{"compound": "amorphous InGaZnO4 (cooled at 3 K/ps)", "system": "O atom (bonded to 1 Ga and 2 Zn; 2.67 Å from the defect) at interstitial H (charge -1; as H on metal; nearest metals Zn at 1.8 Å, In at 1.9 Å, Zn at 2.5 Å, In at 3.4 Å and Zn at 3.5 Å)", "method": "DFT-r2SCAN", "remark": "such values missed their lab check; a learned potential made the glass; usually not the lowest form at this charge; includes a lasting rearrangement of the glass", "quadrupole coupling C_Q of ¹⁷O [MHz]": 6.06, "field-gradient asymmetry η": 0.21}